Formula, System, Theory, Remark, Result
zb-Ga₀.₇₅Sc₀.₂₅N:Gd with Gd on 4.17% of cation sites, "σ = 0, single SQS configuration, Ga₃₄Sc₁₂Gd₂N₄₈", r2SCAN+rVV10, -, volume per cation site 24.61 Å³
zinc blende GaN with Be on 8.33% of the cation sites and O on 8.33% of the anion sites, "stress-free, one quasi-random Ga44Be4N44O4 cell", r2SCAN+rVV10, -, volume per cation site 22.00 Å³
"layered hexagonal AlN co-doped with 4.17 cat% Zn and 2.08 cat% Ta, held flat", "σ = 0, single SQS configuration, Al₄₅Zn₂TaN₄₈", r2SCAN+rVV10, -, volume per cation site 19.69 Å³; c/a ratio 1.264
non-polar orthorhombic (Pbcn) HfO2 with La on 6.25% of the cation sites and Nb on 6.25% of the cation sites, "stress-free, one quasi-random Hf28La2Nb2O64 cell", r2SCAN+rVV10, -, volume per cation site 36.57 Å³
"zinc- and zirconium-codoped wurtzite AlN, with 16.7% and 16.7% of cation sites occupied, respectively", "(0001) epitaxial film, +3% biaxial strain, alloy modeled by one Al₃₂Zn₈Zr₈N₄₈ SQS", r2SCAN+rVV10, -, volume per cation site 23.39 Å³; c/a ratio 1.480; mean internal parameter u 0.4013; mean in-plane stress (positive if tensile) 9.2 GPa
tetragonal (P42/nmc) HfO2 with Gd on 6.25% of the cation sites and compensating vacancies on 1.56% of the O sites, "clamped to the polar phase's (001) plane at -1% biaxial strain, in its own lowest orientation, one quasi-random Hf30Gd2O63 cell", r2SCAN+rVV10, "the tetragonal cell is distorted, and is tetragonal only on average; the atoms moved further after the cell was relaxed, which leaves some stress", volume per cation site 33.04 Å³; mean in-plane stress (positive if tensile) -3.6 GPa
monoclinic (P21/c) Hf0.5Zr0.5O2 with Y on 6.25% of the cation sites and compensating vacancies on 1.56% of the O sites, "clamped to the polar phase's (111) plane at +2% biaxial strain, in its own lowest orientation, one quasi-random Hf15Zr15Y2O63 cell", r2SCAN+rVV10, -, volume per cation site 33.95 Å³; mean in-plane stress (positive if tensile) -2.7 GPa
polar Pca2₁ phase of Hf₀.₅Zr₀.₅O₂ with 12.5 cat.% La and compensating vacancies on 3.12% of O sites, "zero external stress, single Hf₁₄Zr₁₄La₄O₆₂ SQS cell, concerted ferroelectric switching by O migration across the cation layers via Pbcm", r2SCAN+rVV10, includes an atom's hop to another site, volume per cation site (at the transition state) 34.57 Å³; theoretical band gap (at the transition state) 3.33 eV
"Al,Y-codoped t-HfO₂ (P42/nmc) with 6.25% Al and 6.25% Y on the cation sublattice and 3.12% of O sites vacant for charge compensation", "σ = 0, single SQS configuration, Hf₂₈Al₂Y₂O₆₂", r2SCAN+rVV10, "the tetragonal cell is distorted, and is tetragonal only on average", volume per cation site 33.10 Å³
P42/nmc tetragonal HfO₂ containing 6.25% cerium on the metal sites, "lattice-matched to the polar phase's (111) plane under +2% biaxial strain, own minimum-energy orientation, cation disorder from a single Hf₃₀Ce₂O₆₄ SQS", r2SCAN+rVV10, "the tetragonal cell is distorted, and is tetragonal only on average", volume per cation site 33.90 Å³; mean in-plane stress (positive if tensile) 1.8 GPa
"O-deficient, Be-doped monoclinic Hf₀.₅Zr₀.₅O₂ (P21/c), 3.12% of cation sites holding Be and 1.56% of O sites empty for charge neutrality", "lattice-matched to the polar phase's (001) plane under 0% biaxial strain, own minimum-energy orientation, cation disorder from a single Zr₁₆Hf₁₅BeO₆₃ SQS", r2SCAN+rVV10, -, volume per cation site 34.40 Å³; mean in-plane stress (positive if tensile) -0.5 GPa
polar Pca2₁ phase of HfO₂ with 3.12 cat.% Ni and compensating vacancies on 1.56% of O sites, "zero external stress, single Hf₃₁NiO₆₃ SQS cell, concerted ferroelectric switching by O migration across the cation layers via Pbcm", r2SCAN+rVV10, -, volume per cation site (at the transition state) 32.39 Å³; theoretical band gap (at the transition state) 2.42 eV
zb-GaN:Sc with Sc on 41.7% of cation sites, "σ = 0, single SQS configuration, Ga₂₈Sc₂₀N₄₈", r2SCAN+rVV10, -, volume per cation site 25.07 Å³
polar Pca2₁ phase of ZrO₂ with 6.25 cat.% Y and compensating vacancies on 1.56% of O sites, "film orientation (111), biaxial strain +1%, one Zr₃₀Y₂O₆₃ SQS, switching path: uniform, via tetragonal", r2SCAN+rVV10, -, volume per cation site (at the transition state) 34.50 Å³; theoretical band gap (at the transition state) 4.05 eV
"antipolar orthorhombic ZrO₂ (space group Pbca) in which yttrium and gadolinium substitute for 6.25% and 6.25% of the cations, respectively, and 3.12% of the oxygen sites are left empty to compensate", "σ = 0, single SQS configuration, Zr₂₈Y₂Gd₂O₆₂", r2SCAN+rVV10, -, volume per cation site 34.42 Å³
"silicon-doped ZrO₂ in the polar Pca2_1 phase, Si on 6.25% of cation sites", "lattice-matched to the polar phase's (001) plane under -1% biaxial strain, own minimum-energy orientation, cation disorder from a single Zr₃₀Si₂O₆₄ SQS", r2SCAN+rVV10, -, volume per cation site 33.43 Å³; mean in-plane stress (positive if tensile) -4.1 GPa